First-principles data

We ran r2SCAN meta-GGA on TlCuAgInCl6 [R3] (remark: doubtful: the cell and its end members may not have kept one structure) and found that its E_mix (ref. TlCu2InCl6 and TlAg2InCl6, both R-3) is 6.467 meV atom⁻¹.